compound	space group	method	energy of mixing from Ir2PtAl3 and Ir2PtCo3 in the P4/mmm structure [meV/atom]	Poisson's ratio (Hill average)	longitudinal speed of sound in a polycrystal [km/s]	transverse speed of sound in a polycrystal [km/s]	elastic Debye temperature [K]
Ir2PtAl2Co	I4/mmm, tetragonal	PBEsol	51.44	0.324	5.047	2.576	361.9